DFT results

r2SCAN+D3(BJ)-ATM run on Ti3Cu4 in I4/mmm, +1% (001) biaxial strain finished: net magnetic moment = 0.06 μB per atom
WC run on Ba2LaRuO6 in R-3 (remark: not the ground state) finished: net magnetic moment = 0.30 μB per atom
r2SCAN+rVV10 run on Mg2Co3Ga in R-3m, +1% (0001) biaxial strain finished: net magnetic moment = 0.70 μB per atom
r²SCAN run on CaMnTe2O8 in C2/m finished: net magnetic moment = 0.25 μB per atom
rev-vdW-DF2 run on LaPdNi4 in Cmmm finished: net magnetic moment = 0.17 μB per atom
r2SCAN+rVV10 run on Mn2AlB2 MAB phase in Cmmm, +1% biaxial strain in the (001) plane finished: net magnetic moment = 0.20 μB per atom
PBEsol+SOC run on NaAlVO4 in I-4 finished: net magnetic moment = 0.14 μB per atom
AM05 run on SrMn2Sb2 in P-3m1 (remark: not the ground state) finished: net magnetic moment = 1.36 μB per atom
GGA-PBEsol run on Zr2TiCo6Sn3 in Immm finished: net magnetic moment = 0.50 μB per atom
revPBE0 run on NiCN2 in R-3m finished: net magnetic moment = 0.00 μB per atom
PBEsol+SOC run on CuNiCo4 in F-43m finished: net magnetic moment = 1.25 μB per atom
DFT-LDA run on YbCo2 in Fd-3m, +2% (001) biaxial strain (remark: 4f moments left out) finished: net magnetic moment = 0.44 μB per atom
HISS run on B2 MnPd in Pm-3m, +1% (110) biaxial strain (remark: not the ground state) finished: net magnetic moment = 2.44 μB per atom
GGA-PBEsol run on m-LiMnO2 (remark: not the ground state) finished: net magnetic moment = 1.00 μB per atom
HSEsol run on Ba6CoNi2Ge3 in Cm finished: net magnetic moment = 0.19 μB per atom
optB88-vdW run on LaCoPtAs2 in I-4m2 finished: net magnetic moment = 0.26 μB per atom
r²SCAN run on BaNiBiO6 in P312, on the lattice of BaPtBiO6 finished: net magnetic moment = 0.11 μB per atom
AM05 run on LiLa2FeO6 in R-3 (remark: not the ground state) finished: net magnetic moment = 0.30 μB per atom
HISS run on ZrCoNiSi2 in I-4m2, -2% uniaxial strain along [001] finished: net magnetic moment = 0.33 μB per atom
r²SCAN run on IrNi5 in Cmmm, -0.75% (010) biaxial strain finished: net magnetic moment = 0.78 μB per atom
HSE run on SrPbFeBiO6 in F-43m (remark: not the ground state) finished: net magnetic moment = 0.50 μB per atom
HSE06+D3(BJ) run on VSnS3Te in P3m1 finished: net magnetic moment = 0.20 μB per atom
GGA-PBEsol run on NiF3 in Pm-3m finished: net magnetic moment = 0.12 μB per atom
rVV10+SOC run on FePt4 in C2/m finished: net magnetic moment = 0.69 μB per atom